With PBE+D3(BJ), we obtain for Re3S4Cl (space group P-1) (-3% biaxial strain in the (001) plane) a mean electron mass of 2.40 m_e.
Calculations on Hf1 Si2 Zr1 (space group Pmc21, No. 26) with DFT-PBE yield a volume of 17.5 Å³/atom.
Calculations on Cr1 Mn3 O8 (space group C2/m, No. 12) with MACE-MPA-0 (machine-learned potential) (remark: without LO-TO splitting) yield a top optical phonon of 630 cm-1.
With DFT-PBE, we obtain for NaLiNb2O6 (space group R3) (at 6 GPa) a calculated band gap of 3.27 eV.